When Sr2HfRuO6 (space group I4/m) (+2% biaxial strain in the (100) plane) is calculated with PBEsol, the net magnetization is 0.2 Bohr magnetons per atom.